DFT-PBEsol gives the point defect Pt_Cd in stannite-type Cu₂CdGeTe₄ (1/4 substitution) an energy of substitution of 0.8 eV.